crystal	system	method	remark	result
InGaZnO₄ quenched into the amorphous state at 3 K ps⁻¹	O atom (bonded to 2 In and 1 Zn; 2.94 Å from the defect) at an O vacancy holding one H (charge -1; as H on metal; the missing O was bonded to 2 Ga and 1 Zn; nearest metals Zn at 1.4 Å, Ga at 1.4 Å, Ga at 2.0 Å, Zn at 3.4 Å and Zn at 3.7 Å)	LAK on r²SCAN geometries	such values missed their lab check; a learned potential made the glass; it may ionize in a larger cell; metals trap two of the electrons, and in HSE06 such forms are almost never as stable as charge +1	¹⁷O C_Q 5.59 MHz
amorphous In-Ga-Zn-O (In:Ga:Zn = 3:1:2)	O atom (bonded to 3 In and 1 Zn; 3.05 Å from the defect) at an O vacancy (charge 0; the missing O was bonded to 3 In; nearest metals In at 1.3 Å, In at 1.9 Å, In at 2.6 Å, In at 3.6 Å and Zn at 3.8 Å)	DFT (r2SCAN)	such values missed their lab check; a learned potential made the glass	¹⁷O C_Q -1.53 MHz; asymmetry parameter η of the electric field gradient tensor 0.14